Calculated properties

Compound, Symmetry, Theory, Result
Cs2TlZrOF5, "I4mm, No. 107", DFT-r2SCAN, electron effective mass 1.30 m0
BaSrGaSi (barium strontium gallium silicide), "Amm2, No. 38", DFT-r2SCAN, reflectivity at 450 nm 39 %; reflectivity at 550 nm 41 %; reflectivity at 633 nm 43 %; reflectivity at 650 nm 43 %